Computed values

Task: estimate the r2SCAN meta-GGA result for InPtPd (space group C2/m).
Answer: Fermi-level DOS including spin-orbit effects 0.31 per eV per atom

Task: estimate the r2SCAN meta-GGA result for Ir5W4Ta (space group P4/mmm).
Answer: Fermi-level DOS including spin-orbit effects 0.48 per eV per atom and atomization energy per atom with SOC 7.34 eV atom⁻¹

Task: estimate the r2SCAN meta-GGA result for Sn2InMg2 (space group P4/mbm).
Answer: Fermi-level DOS including spin-orbit effects 0.34 per eV per atom

Task: estimate the r2SCAN meta-GGA result for ScHf3N2 (space group P-3m1).
Answer: Fermi-level DOS including spin-orbit effects 0.71 per eV per atom and atomization energy per atom with SOC 6.62 eV atom⁻¹